Calculated properties

W2TiSi2C5 (space group P3m1) by SCAN+rVV10 -> average DOS within approximately ±0.2 eV of the Fermi level 0.448 states/eV per atom